Co$_{2}$SbTe in P$\bar{6}$m2 by the RPA on a reaction (on r2SCAN's orbitals) → energy released on reaction with solid S (RPA) 1.64 eV per S atom
B20 CoSi in P213, reaction: uptake_S by the RPA on a reaction (on r2SCAN's orbitals, with some energies from r2SCAN) (remark: with the correction of another form of a product) → energy released on reaction with solid S (RPA) 0.73 eV per S atom
CoTe2 in P-3m1, reaction: uptake_S by the RPA on a reaction (on r2SCAN's orbitals) → energy released on reaction with solid S (RPA) 0.40 eV per S atom